Calculated properties

When MgZrRh(001) surface (Pnma) (film thickness 12.2 Å) is calculated with HSE, the electronic DOS in a window of about ±0.2 eV centered on the Fermi energy is 0.530 states/eV per atom.

We ran HSE on Hf2TaMoSi2(100) surface (Pmn21) (film thickness 3.5 Å) and found that its electronic DOS in a window of about ±0.2 eV centered on the Fermi energy is 0.628 states/eV per atom.

When La3Ni2N3P2(100) surface (I4/mmm) (film thickness 5.7 Å) is calculated with vdW-DF3-opt2, the electronic DOS in a window of about ±0.2 eV centered on the Fermi energy is 0.558 states/eV per atom.

We ran vdW-DF2 on a (110)-oriented slab of Ba4Mg5Y (≈12-Å-thick layer with the outermost Ba substituted by Sr, indices in the ordered crystal's lattice basis) and found that its electronic DOS in a window of about ±0.2 eV centered on the Fermi energy is 1.058 states/eV per atom.

When Ag2Zn8Ga(001) surface (C2/m) (film thickness 19.0 Å) is calculated with optPBE-vdW, the electronic DOS in a window of about ±0.2 eV centered on the Fermi energy is 0.278 states/eV per atom.

When UPTe(100) surface (I4/mmm) (film thickness 8.0 Å) is calculated with MS-B86bl, the electronic DOS in a window of about ±0.2 eV centered on the Fermi energy is 1.451 states/eV per atom, the spin polarization near the Fermi level is 62.36 % and the maximum local spin moment is 1.705 μ_B.

We ran GGA-PBEsol on SrCuGe(11-20) surface (P-6m2) (film thickness 8.3 Å) and found that its electronic DOS in a window of about ±0.2 eV centered on the Fermi energy is 0.852 states/eV per atom.

When NiCuTe(110) surface (F-43m) (film thickness 4.1 Å) is calculated with LDA, the electronic DOS in a window of about ±0.2 eV centered on the Fermi energy is 1.136 states/eV per atom.

When WNi3(0001) surface (P63/mmc) (film thickness 6.3 Å) is calculated with LDA, the electronic DOS in a window of about ±0.2 eV centered on the Fermi energy is 0.722 states/eV per atom.

When the (100) surface of CaMgCu (P4/nmm) (4.2 Å film) is calculated with r²SCAN (remark: doubtful), the electronic DOS in a window of about ±0.2 eV centered on the Fermi energy is 0.499 states/eV per atom.

We ran r²SCAN on HfWO4(100) surface (P4/nmm) (film thickness 5.3 Å) (remark: doubtful: the cells may differ in a second way, such as a distortion that only some of them made, so their differences needn't come from the stated change) and found that its electronic DOS in a window of about ±0.2 eV centered on the Fermi energy is 0.530 states/eV per atom.

We ran r2SCAN+rVV10 on Hf2Sb (I4/mmm) and found that its electronic DOS in a window of about ±0.2 eV centered on the Fermi energy is 0.790 states/eV per atom and its average band velocity magnitude at EF is 3.150 10⁵ m/s.

We ran GGA-PBEsol on PtNi5Al6(010) surface (Cmmm) (film thickness 12.3 Å) and found that its electronic DOS in a window of about ±0.2 eV centered on the Fermi energy is 0.451 states/eV per atom.

When TaFe(110) surface (Pm-3m) (film thickness 8.6 Å) is calculated with HSE, the electronic DOS in a window of about ±0.2 eV centered on the Fermi energy is 0.669 states/eV per atom, the spin polarization near the Fermi level is 8.55 % and the maximum local spin moment is 2.295 μ_B.

We ran r2SCAN+D3(BJ)-ATM on Sc2PdAg(110) surface (P4/mmm) (film thickness 14.1 Å) (remark: doubtful: the k-mesh, or the interpolation on it, may be too coarse) and found that its electronic DOS in a window of about ±0.2 eV centered on the Fermi energy is 0.730 states/eV per atom.

We ran GGA-PBEsol on Pd8AgZn2(100) surface (C2/m) (film thickness 19.6 Å) and found that its electronic DOS in a window of about ±0.2 eV centered on the Fermi energy is 0.851 states/eV per atom.

We ran r2SCAN+SOC on Y5S6(010) surface (C2/m) (film thickness 5.8 Å) (remark: doubtful: the average over energy may be far from the value at the Fermi level itself, and can even change the other way) and found that its electronic DOS in a window of about ±0.2 eV centered on the Fermi energy is 0.395 states/eV per atom.

We ran r²SCAN on BaPb3(0001) surface (R-3m) (film thickness 14.3 Å) and found that its electronic DOS in a window of about ±0.2 eV centered on the Fermi energy is 0.478 states/eV per atom.

When CrRh(100) surface (Cmmm) (film thickness 8.6 Å) is calculated with vdW-DF-C09, the electronic DOS in a window of about ±0.2 eV centered on the Fermi energy is 1.422 states/eV per atom.

We ran HSE12s on CrNbCN(11-20) surface (R3m) (film thickness 4.6 Å) and found that its electronic DOS in a window of about ±0.2 eV centered on the Fermi energy is 0.302 states/eV per atom, its spin polarization near the Fermi level is 32.84 % and its maximum local spin moment is 2.658 μ_B.

We ran HSE on a (100) film of FePt8 (about 8 Å thick ({110} on the underlying cubic axes), with Cu for the outermost Pt) and found that its electronic DOS in a window of about ±0.2 eV centered on the Fermi energy is 0.358 states/eV per atom, its spin polarization near the Fermi level is -0.03 % and its maximum local spin moment is 3.554 μ_B.

When D023 MgAg3(100) surface (I4/mmm) (film thickness 10.2 Å) is calculated with GGA-PBEsol (remark: doubtful), the electronic DOS in a window of about ±0.2 eV centered on the Fermi energy is 0.365 states/eV per atom.

We ran BEEF-vdW on L12 VPd3(111) surface (film thickness 6.6 Å) and found that its electronic DOS in a window of about ±0.2 eV centered on the Fermi energy is 1.193 states/eV per atom, its spin polarization near the Fermi level is 57.56 % and its maximum local spin moment is 2.046 μ_B.

We ran AM05 on Ti2In2N (R-3m) and found that its electronic DOS in a window of about ±0.2 eV centered on the Fermi energy is 0.567 states/eV per atom.

We ran HISS+SOC on Mo2C(010) surface (Pnnm) (film thickness 7.8 Å) and found that its electronic DOS in a window of about ±0.2 eV centered on the Fermi energy is 0.584 states/eV per atom.

When Ca2Pd(10-10) surface (P-62m) (film thickness 20.5 Å) is calculated with r²SCAN, the electronic DOS in a window of about ±0.2 eV centered on the Fermi energy is 0.475 states/eV per atom.

When O3-LiMoO2(10-10) surface (film thickness 5.6 Å) is calculated with HSE, the electronic DOS in a window of about ±0.2 eV centered on the Fermi energy is 0.170 states/eV per atom.

We ran r²SCAN on Ag5Al(10-10) surface (P-62m) (film thickness 12.8 Å) (remark: doubtful) and found that its electronic DOS in a window of about ±0.2 eV centered on the Fermi energy is 0.349 states/eV per atom.

We ran rVV10 on an ultrathin sheet of Ta2BSe2 (R-3m) (3-layer) and found that its electronic DOS in a window of about ±0.2 eV centered on the Fermi energy is 0.365 states/eV per atom.

When Ti5Si (R32) is calculated with BEEF-vdW, the electronic DOS in a window of about ±0.2 eV centered on the Fermi energy is 0.961 states/eV per atom.

We ran r²SCAN on VSnO4(100) surface (I41md) (film thickness 9.8 Å) and found that its electronic DOS in a window of about ±0.2 eV centered on the Fermi energy is 0.155 states/eV per atom, its spin polarization near the Fermi level is 99.98 % and its maximum local spin moment is 1.436 μ_B.

We ran HSEsol on Rh4Ni(100) surface (I4/m) (film thickness 8.8 Å) and found that its electronic DOS in a window of about ±0.2 eV centered on the Fermi energy is 0.966 states/eV per atom.